DFT results

We ran HSE06 on a Ga–O defect pair (Ga_{Al}–Oᵢ) in α-Al₂O₃ (charge +1, spin 1/2, about C1 symmetry, nucleus: Al with 6 O at 1.80 to 2.03 Å, 2.77 Å from the atom with the most spin) (remark: the isotropic part lacks core polarization) and found that its a_iso(²⁷Al) is 1.02 MHz and its b(²⁷Al) = (A∥ − A_iso)/2 is 1.28 MHz.
We ran HSE06 on K replacing Al (K_{Al}) in wurtzite AlN (charge -1, spin 1/2, about Cs symmetry, nucleus: Al with 4 N at 1.88 to 1.90 Å, 3.2 Å from the atom with the most spin, mean of 2 alike) (remark: the isotropic part lacks core polarization) and found that its a_iso(²⁷Al) is 1.22 MHz and its b(²⁷Al) = (A∥ − A_iso)/2 is 0.53 MHz.